First-principles data

SrSeO4 (Cmce) was studied in HSE, where its computed Eg equals 5.91 eV.

Within HSE, Ag4Au5In (P4/mmm) is found to have a computed Eg of 0.00 eV.

Within HSE, Ba8Rh3RuO16 (I4/mmm) is found to have a computed Eg of 0.00 eV.

Within r²SCAN, BaLaAu4 (I-4m2) is found to have a computed Eg of 0.00 eV.

LaBiO3 (R3c) was studied in HSE, where its computed Eg equals 4.39 eV.

Within HSE, C5H4N2O4Zn (P21/c) is found to have a computed Eg of 4.22 eV.

Within r²SCAN, Pd5ZnIn2 (Pbam) is found to have a computed Eg of 0.00 eV.

La3N2Se (Cmcm) was studied in r²SCAN, where its computed Eg equals 0.00 eV.

Within r²SCAN, Sn4As3P (P4/mmm) is found to have a computed Eg of 0.00 eV.

Within r²SCAN, Sc2Ru3Al (Cmmm) is found to have a computed Eg of 0.00 eV.

Within HSE, HfF4·3H2O (P21/c) is found to have a computed Eg of 8.26 eV.

Within r²SCAN, MnRh2Pt8 (C2/m) is found to have a computed Eg of 0.00 eV.

Within r²SCAN, TaPdPt (Ama2) is found to have a computed Eg of 0.00 eV.

ZrCrGe (Pnma) was studied in r²SCAN, where its computed Eg equals 0.00 eV.

NiPd4 (I4/mmm) was studied in HSE, where its computed Eg equals 0.00 eV.

LaCuSnS3 (P21/m) was studied in HSE, where its computed Eg equals 1.54 eV.

Within HSE, γ-Sb2O3 is found to have a computed Eg of 3.55 eV. Measurements on Sb2O3 (senarmontite, Fd-3m) find a band gap of 4.2 eV.

Within HSE, Ca3CuIrO6 (C2/c) is found to have a computed Eg of 1.59 eV.

Within HSE, Y7CoI12 (R-3) is found to have a computed Eg of 0.66 eV.

Within HSE, CeEuN2 (R-3m) is found to have a computed Eg of 0.00 eV.

Within r²SCAN, Zr3Pt4 (R-3) is found to have a computed Eg of 0.00 eV.

TiMn2As4 (C2/m) was studied in HSE, where its computed Eg equals 0.00 eV.

Within HSE, C12H8Br2N4Ni (Pnnm) is found to have a computed Eg of 2.69 eV.

Within r²SCAN, CrNi4Rh (P-1) is found to have a computed Eg of 0.00 eV.

CrV2O6 (C2) was studied in r²SCAN+U, where its computed Eg equals 1.28 eV.

Fe2PdO5 (C2/c) was studied in HSE, where its computed Eg equals 1.91 eV.

Within HSE, K2PbPaS4 (P2/m) is found to have a computed Eg of 2.14 eV.

Mg6In5Al (Immm) was studied in r²SCAN, where its computed Eg equals 0.00 eV.

NbIrSn (F-43m) was studied in HSE, where its computed Eg equals 1.29 eV.

Within HSE, YFeCrO5 (P21/c) is found to have a computed Eg of 1.67 eV.

Within HSE, Ba2CuN2 (I4/mmm) is found to have a computed Eg of 0.00 eV.

Within HSE, TlNiRuCl6 (P312) is found to have a computed Eg of 1.94 eV.